Simulation summary

## gaseous HfHF, name: fluorohydridohafnium
B2GP-PLYP-D3(BJ)//ωB97X-D3(BJ) results
remark: not checked against measurements; spin-contaminated
vertical electron affinity: 0.62 eV

## polar orthorhombic (Pca21) HfO₂ with N on 3.12% of the anion sites and compensating vacancies on 1.56% of the O sites, (111) film at +2% biaxial strain, Hf32O61N2 cell
HSE06 on r²SCAN+rVV10 geometries results
remark: not checked against measurements
computed band gap (counting any defect levels): 4.77 eV